{"compound": "bare Rh(111)", "system": "ordered monolayer of the carboxylic acid C11H5F17O2 (R-COOH → RCOO* + ½ H2, R = 1H,1H,2H,2H-perfluorodecyl)", "method": "r2SCAN+rVV10 on rev-vdW-DF2 geometries", "remark": "not checked against measurements; a small difference, which magnifies errors", "differential reaction energy per molecule from 2.30 to 2.68 molecules/nm² (negative = favorable) [eV]": -3.2, "differential reaction energy per molecule from 2.68 to 3.22 molecules/nm² (negative = favorable) [eV]": -1.4}
{"compound": "Al at the Σ5 (210)[001] symmetric tilt grain boundary in bcc W", "system": "one solute atom per 0.90 nm²", "method": "GGA-PBEsol", "remark": "only its sign in r2SCAN was checked against measurements", "change in Griffith work of interfacial separation per solute atom (Rice-Wang, negative if embrittling), solute at the energetically preferred site on either fracture surface [eV]": -1.24}
{"compound": "the gas-phase ligand exchange WH2Cp2 + SiCl4 → WHCp2Cl + SiHCl3", "method": "ωB97X-D3(BJ)", "new W–Cl bond length in the first product [Å]": 2.45, "BO_Mayer(W–Cl) of the new bond in product 1": 0.83, "net atomic charge of W in the first product by Hirshfeld partitioning [e]": 0.27, "Si–H internuclear separation for the new bond in the second-listed product [Å]": 1.47, "Si–H Mayer bond order in the second product (new bond)": 0.94, "Hirshfeld charge of the silicon atom in the second product [e]": 0.35}
{"compound": "TaN", "space_group": "P-62m", "system": "germanium substituting for tantalum (GeTa), most stable of the symmetry-inequivalent sites, chemical-potential limits from the pure elements or the onset of spontaneous vacancies, other compounds neglected", "method": "RPBE on r2SCAN geometries", "remark": "not checked against measurements; may not be converged with the cell's size", "heat of solution of bulk germanium at the Ta-rich limit [eV]": 3.34, "heat of solution of bulk germanium at the N-rich limit [eV]": 1.38}
{"compound": "gas-phase ligand exchange Cu(P(CH3)3)Cp + Al(CH3)3 → Cu(P(CH3)3)(CH3) + Al(CH3)2Cp", "method": "ωB97X-D3(BJ)", "new Cu–C bond length in the first product [Å]": 1.94, "BO_Mayer(Cu–C) of the new bond in product 1": 1.05, "net atomic charge of Cu in the first product by Hirshfeld partitioning [e]": 0.18, "Al–C internuclear separation for the new bond in the second-listed product [Å]": 2.26, "Al–C Mayer bond order in the second product (new bond)": 1.88, "Hirshfeld charge of the aluminum atom in the second product [e]": 0.50}
{"compound": "(110) surface of NiF2", "system": "top Ni atom (originally bonded to 5 F) carrying 1 NH3, 1.20 nm² surface cell", "method": "r2SCAN+rVV10", "net Bader charge on the Ni atom [e]": 1.42, "net Bader charge of all ligands [e]": 0.17, "outward movement of the Ni atom [Å]": 0.11, "shortest Ni–surface bond length [Å]": 2.01, "number of remaining Ni–surface bonds": 5}
{"compound": "amorphous indium gallium zinc oxide with an atomic ratio of In:Ga:Zn = 1:4:1", "system": "H atom (neighbours Ga at 1.57 Å (which has 3 O); nearest O at 2.40 and 2.73 Å) at an O vacancy with one H 3.1 Å away (charge -1; as H on metal; the missing O was bonded to 3 Ga; the metals nearest to the vacant site are Ga at 1.6 Å, Ga at 2.3 Å, Ga at 2.6 Å, Ga at 3.0 Å and Zn at 3.2 Å)", "method": "LAK on r2SCAN geometries", "remark": "such values missed their lab check, which had only other elements; a learned potential made the glass; it may ionize in a larger cell; metals trap two of the electrons, and in HSE06 such forms are almost never as stable as charge +1; includes a lasting rearrangement of the glass", "NQCC C_Q for ²H [MHz]": 0.082, "EFG asymmetry parameter η": 0.18}
{"compound": "near-interfacial V_O in an amorphous HfO2/Al2O3 bilayer, both layers amorphous", "system": "layer: amorphous Al2O3, distance from interface 1: 5.0 Å, bonded atoms: 3 Al", "method": "TASK", "remark": "one site in one model; includes a wider rearrangement of the stack; a lower state of another sort isn't counted; not converged with the cell's size; an unsure charge correction; a lower structure may be missing; the same calculation in HSE06 missed its lab check", "effective U for charge state +1 [eV]": -0.75}
{"compound": "fluorinated α-Al2O3(0001), θ(F) = 10.2 nm⁻²", "system": "reaction Al(NH2)2* + F* → Al vacancy + AlF(NH2)2(g) at a top Al atom (originally bonded to 3 F and 3 O), 1.37 nm² cell of a rebuilt version of the surface", "method": "rev-vdW-DF2//r2SCAN+rVV10", "remark": "not checked against measurements; the surface has many rebuilt forms, and lower ones may exist", "desorption energy (E_des) of the etch product [eV]": 5.73}
{"compound": "amorphous In-Ga mixed oxide with a molar In-to-Ga ratio of 1:1", "system": "In atom (bonded to 5 O; 3.52 Å from the defect) at an O vacancy holding one H (charge -1; as H on metal; the missing O was bonded to 4 In; nearest metals In at 2.0 Å, In at 2.1 Å, In at 2.3 Å, In at 2.4 Å and In at 3.8 Å)", "method": "r²SCAN", "remark": "such values missed their lab check, which had only other elements; a learned potential made the glass; it may ionize in a larger cell; metals trap two of the electrons, and in HSE06 such forms are almost never as stable as charge +1", "quadrupole coupling constant C_Q of ¹¹⁵In [MHz]": 160, "EFG asymmetry parameter η": 0.83}
{"compound": "silicon (100)-(2×1) surface with one NH2 group and one hydrogen atom per dimer and the groups lined up on one side of the row", "system": "band of the bend of NH bonded to Hf and Si (mixed with the N-C stretch of CH3 bonded to N; 2 modes per cell) at the reacting site after the step N-H* + Hf(NEtMe)4 → N-Hf(NEtMe)3* + HNEtMe, cell area 1.2 nm²", "method": "r2SCAN+rVV10", "remark": "not checked against measurements; the product may have lower forms", "IIR per cell (E ⊥ surface) [km/mol]": 55}
{"compound": "reaction Pt(CH3)2(cod)(g) + 29 H2O2(g) → Pt(s) + 10 CO2(g) + 38 H2O(g)", "system": "cod: 1,5-cyclooctadiene", "method": "ωB97M(2) with measured sublimation enthalpies", "remark": "the same calculation in ωB97M-V missed its lab check", "ΔH_298K for the reaction [eV]": -96.54}
{"compound": "Al(C2H5)2 + RuF5 → Al(C2H5)2F + RuF4 reaction with all species adsorbed on Al/Ru-terminated RuAl(110)", "method": "optB88-vdW//rev-vdW-DF2", "remark": "the same calculation in rev-vdW-DF2 missed its lab check; a lower minimum lies just before the saddle; no saddle was found on the path; further bonds break past the saddle; the top lies below the separated reactants or products", "E_max(proposed path) − ΣE(separately adsorbed reactants) [eV]": -0.30}
{"compound": "GaN", "space_group": "P6_3mc", "system": "Cd replacing Ga at a screw-type threading dislocation with a c-type Burgers vector, screw dislocation, b = [0001], line parallel to b, lowest-energy core configuration found, 1 defect per 10.4 Å of dislocation length", "method": "r²SCAN", "remark": "this method missed its lab check in Si", "segregation energy from the bulk (charge state -1) to the dislocation core (charge state 0), Fermi level at mid-gap, sign chosen so that positive means attraction [eV]": 1.39, "dislocation binding energy of the defect with charge +1, positive if attractive [eV]": 3.38, "dislocation binding energy of the defect with charge 0, positive if attractive [eV]": 2.36, "dislocation binding energy of the defect with charge -1, positive if attractive [eV]": 1.33}
{"compound": "hydroxylated m-HfO2(-111) with 2.3 terminal OH, 2.3 bridging OH and 2.3 H2O per nm²", "system": "surface Hf atom (bonded to 6 O, and to O of the adsorbate; 2.0 Å below the adsorbate-free surface's top heavy atom) beside intact adsorbed EtOH, adsorbed at an areal density of 0.76/nm²", "method": "r2SCAN ΔSCF on r2SCAN+rVV10 geometries", "remark": "its lab check passed, but had no case like this; less sure for a transition metal in a compound", "binding energy offset of the hafnium 4f7/2 photoemission peak from the substrate's own peak [eV]": 0.26, "initial-state part of BE(Hf 4f7/2) − BE(substrate Hf 4f7/2) [eV]": 0.14, "core-hole screening contribution to the Hf 4f7/2 BE shift relative to the substrate signal [eV]": 0.12}
{"compound": "clean Al(111) surface", "system": "band of the antisymmetric Ru-C stretch of CH bonded to two C and Ru (mixed with the skeletal bend at CH bonded to two C and Ru; 2 modes per cell) at the reacting site after the step RuCp2 → Ru(C5H5)* + C5H5*, cell area 1.1 nm²", "method": "rev-vdW-DF2", "remark": "such values missed their lab check in r2SCAN+rVV10; the product may have lower forms", "intensity-weighted harmonic frequency ΣI_iω_i/ΣI_i [cm^-1]": 325}
{"compound": "Si-site P complexed with H in the vicinity of the Si(001)–HfO2 interface", "system": "0.4 Å into the silicon from its upper (001) interface with HfO2 (interface 1)", "method": "HSE", "remark": "one site in one model", "total spin magnetic moment (q = 0) [μB]": 0.00}
{"compound": "amorphous In-Zn oxide (In:Zn = 1:5)", "system": "In atom (bonded to 6 O; 3.64 Å from the defect) at an O vacancy holding one H (charge -1; as H on metal; the missing O was bonded to 4 Zn; nearest metals Zn at 1.9 Å, Zn at 1.9 Å, Zn at 2.0 Å, Zn at 2.5 Å and In at 3.0 Å)", "method": "r²SCAN", "remark": "such values missed their lab check, which had only other elements; a learned potential made the glass; it may ionize in a larger cell; metals trap two of the electrons, and in HSE06 such forms are almost never as stable as charge +1; the sign means little, as η is near 1", "quadrupole coupling constant C_Q of ¹¹⁵In [MHz]": -187, "EFG asymmetry parameter η": 1}
{"compound": "amorphous Ga-Zn mixed oxide with a molar Ga-to-Zn ratio of 5:1", "system": "O atom (bonded to 3 Ga at 1.87 to 2.06 Å), melt-quench model no. 3, without defects", "method": "r2SCAN with semicore states", "remark": "such values missed their lab check; a learned potential made the glass", "¹⁷O quadrupolar coupling constant C_Q [MHz]": 5.01}
{"compound": "clean Si-Co-Si trilayer-terminated CoSi2(111)", "system": "surface Co atom (bonded to 7 Si, and to Ga of the adsorbate; 0.5 Å below the adsorbate-free surface's top heavy atom) beside intact adsorbed GaCl3, adsorbed at an areal density of 0.91/nm²", "method": "r2SCAN on r2SCAN+rVV10 geometries", "remark": "partly dissociated, with a bond stretched by over 18%; at best metastable, as a reacted form is lower", "ground-state Bader charge of Co [e]": -1.12, "final-state Bader charge of Co, including the core-hole charge [e]": -0.83}
{"compound": "HfZrO4", "space_group": "Pc", "system": "scandium–tantalum defect pair (ScHf–TaHf), polar orthorhombic phase, Hf and Zr in alternate (001) planes, charge +1, spin 1/2, about C1 symmetry, nucleus: Sc with 7 O at 2.11 to 2.42 Å, part of the defect, 2.16 Å from the atom with the most spin", "method": "PBEsol on HSE06 geometries", "site spin magnetisation (Voronoi-cell integration) [electrons]": -0.009}
{"compound": "amorphous InGaZnO4 with a low mass density of 4.75 g cm⁻³", "system": "O atom (neighbours Zn at 1.98 Å (which has 4 O), Zn at 2.06 Å (5 O), In at 2.10 Å (5 O), In at 2.16 Å (5 O)), non-defective cell, melt-quench realization 6, spectrum broadened by 1 eV, photon energies calibrated using the experimental ZnO peak", "method": "r2SCAN with half a core hole", "remark": "such values missed their lab check; a learned potential made the glass", "X-ray absorption onset E_onset at the O K edge (0.25 Mb criterion) [eV]": 531.49, "centre of gravity of the oxygen K-edge X-ray absorption spectrum over 528–548 eV [eV]": 539.03, "O K-edge XAS peak position (1st of 3 peaks) [eV]": 533.6, "energy position of oxygen K-edge XANES peak 2 of 3 [eV]": 537.0, "O K-edge XANES peak position (peak 3 of 3) [eV]": 542.3}
{"compound": "aqueous conversion of [Sr(NH2OH)(OH)(H2O)6]⁺ (dodecahedral, singlet, ligand bound by 1 amine N, protonated at O on N) to [Sr(NH2O)(H2O)6]⁺ (capped octahedral, singlet, ligand bound by 1 O on N)", "system": "balanced by liquid water; ligand, in any protonation state: hydroxylamine", "method": "PBE0-D3(BJ)/SMD//B3LYP-D4 with no outer waters", "remark": "not checked against measurements", "ΔG° at 25 °C [kJ mol⁻¹]": 11.4}
{"compound": "ZrB2", "space_group": "P6/mmm", "system": "Fe on Zr's site", "method": "PBEsol on r2SCAN geometries", "remark": "not checked against measurements; may not be converged with the cell's size", "solution energy of Fe relative to bulk Fe and bulk Zr [eV]": 4.22}